Q: What does r²SCAN give for a neutral vacant oxygen site (site 2 of 6) in InGaO3 (space group Cm) (30-atom supercell, elemental reference states)?
A: The E_form is 2.93 eV.

Task: estimate the GGA-PBEsol result for a (110)-oriented surface of VNiSi (space group F-43m) (9.6-Å-thick slab).
Answer: electron work function 4.77 eV

Task: estimate the GGA-PBE result for the (010) surface of HfZrO4 (space group P21/m) (3.6 Å film).
Answer: surface energy γ 0.80 J/m2

Task: estimate the r²SCAN result for a (100)-oriented surface of Hg5Se4Te (space group I-4m2) (6.6-Å-thick slab).
Answer: valence band maximum below the vacuum level 5.32 eV

Q: What does GGA-PBEsol give for a (110)-oriented surface of CoNi2Cu3 (space group Pmmm) (6.2-Å-thick slab)?
A: The calculated band-gap energy is 0.00 eV.

Q: What does PBEsol+D3 give for Sb4SeS5 (space group Cm)?
A: The mixing enthalpy with respect to R-3m Sb2S3 and R-3m Sb2Se3 is -3.463 meV per atom.

Q: What does PBE+D3(BJ) give for a sheet of As4S3Se3 (space group Cm) (3 layers)?
A: The cleaving energy is 0.51 J/m2.

Task: estimate the revPBE result for CuCdHfSnO6 (space group R3).
Answer: total magnetic moment per atom 0.10 μ_B/atom